Computed values

We ran r2SCAN on cubic HfMn (Pm-3m) and found that its V/N is 17.8 A^3/atom.